Calculated properties

## trigonal Al$_{5}$As$_{3}$GaN$_{3}$ in P3m1, #156
MACE-MPA-0 (machine-learned potential) results
ΔE$_{f}$: -0.64 eV per atom

## trigonal MoSeTe in P-3m1, #164
r2SCAN+D3(BJ) results
ΔE$_{f}$: -0.50 eV per atom

## orthorhombic ordered TiSi$_{0.5}$Ge$_{0.5}$ in Pmma, #51
PW91 results
ΔE$_{f}$: -0.40 eV per atom

## monoclinic LiMo$_{2}$O$_{8}$V in C2/c, #15
PBE+U results
ΔE$_{f}$: -2.22 eV per atom

## Cd6S5Te in P3m1
revPBE results
ΔE$_{f}$: -0.61 eV per atom

## Hf6BiSb in P-6m2
SevenNet-l3i5 (machine-learned potential) results
ΔE$_{f}$: -0.13 eV per atom

## orthorhombic ordered AlP$_{0.25}$As$_{0.5}$Sb$_{0.25}$ in Amm2, #38
GGA-PBE results
remark: doubtful: it includes the strain energy of another functional's geometry
ΔE$_{f}$: -0.42 eV per atom

## tetragonal Al$_{2}$CH$_{2}$ in I-4m2, #119
GGA-PBEsol results
ΔE$_{f}$: 0.16 eV per atom

## tetragonal Al$_{2}$BiLaO$_{6}$ in P4/mmm, #123
RPBE results
ΔE$_{f}$: -2.46 eV per atom

## monoclinic CN$_{2}$Zr$_{3}$ in C2/m, #12, C2/m atomic arrangement with 50% mixed pairs
r2SCAN meta-GGA results
ΔE$_{f}$: -1.73 eV per atom

## orthorhombic ordered In$_{0.5}$Ga$_{0.5}$Se$_{0.25}$Te$_{0.75}$ in Fmm2, #42
GGA-PBEsol results
ΔE$_{f}$: -0.31 eV per atom

## orthorhombic Cr$_{2}$Sn$_{3}$Sr in P2$_{1}$2$_{1}$2, #18
GGA-PBE results
ΔE$_{f}$: 0.19 eV per atom

## orthorhombic ordered Al$_{0.5}$In$_{0.5}$N in Pmma, #51
DFT-LDA results
remark: doubtful: it includes the strain energy of another functional's geometry
ΔE$_{f}$: -0.52 eV per atom

## orthorhombic ordered Mg$_{0.375}$Cd$_{0.625}$Te in Amm2, #38, Amm2 atomic arrangement with 38% mixed pairs
DFT-LDA results
ΔE$_{f}$: -0.50 eV per atom

## tetragonal Ca$_{2}$FeMnSi$_{2}$ in P-4m2, #115
GGA-PBEsol results
ΔE$_{f}$: -0.42 eV per atom

## tetragonal LuO$_{6}$Pb$_{2}$Ta in P4/mmm, #123
revTPSS results
remark: doubtful: it includes the strain energy of another functional's geometry
ΔE$_{f}$: -2.29 eV per atom

## ZnSnO2 in P4/nmm
DFT-LDA results
ΔE$_{f}$: -1.30 eV per atom

## trigonal ordered SnSe$_{1.5}$Te$_{0.5}$ in P3m1, #156
PBE+D3(BJ) results
ΔE$_{f}$: -0.15 eV per atom

## Mg5Zn3Se8 in R3m
MACE-MPA-0 (machine-learned potential) results
ΔE$_{f}$: -0.88 eV per atom

## trigonal AlAs$_{2}$Ga$_{2}$Sb in P3m1, #156
GGA-PBE results
ΔE$_{f}$: -0.27 eV per atom

## monoclinic O$_{9}$Pb$_{3}$SnZr$_{2}$ in Pm, #6
rSCAN results
ΔE$_{f}$: -2.39 eV per atom

## CuZnO2 in P-4m2
r2SCAN meta-GGA results
ΔE$_{f}$: -1.03 eV per atom

## trigonal ordered W$_{0.5}$Mo$_{0.5}$Al$_{5}$ in P312, #149
PET-OMAD-S (machine-learned potential) results
ΔE$_{f}$: -0.19 eV per atom

## VFeC in P3m1
GGA-PBEsol results
ΔE$_{f}$: -0.18 eV per atom